Ba2AlGa3O8 (P1) by r2SCAN => mean distance from Ga to its 4 nearest neighbours 1.837 Å
In2AlBAs4 (Amm2), 1 GPa by r2SCAN (remark: without LO-TO splitting) => top optical phonon 529 cm⁻¹
calcium indium sulfide (CaIn2S4) (Cccm) by LDA (remark: doubtful: it includes the strain energy of another functional's geometry) => energy of formation -1.10 eV per atom
AlBN2 (Cm) by LDA => calculated band gap 2.32 eV
BaSrCaFeO5 (Imm2), at 4 GPa by r2SCAN => density of states within about 0.2 eV of the Fermi level 0.287 states/eV per atom, spin polarisation near the Fermi level 99.23 %, largest spin moment on one atom 3.325 μB
W2O2ClF5 (C2/m) by r2SCAN+rVV10 => energy of formation -2.39 eV per atom
wurtzite CdS (P63mc), -2.25% uniaxial strain along [1-100], other dimensions held by OFR2 => energy relative to the unstrained cell 4.368 meV/atom, uniaxial stress, positive in tension -1.925 GPa
RhPd5 (P4/mmm), -1% biaxial strain parallel to (100) by r2SCAN (remark: without LO-TO splitting) => top optical phonon 230 cm⁻¹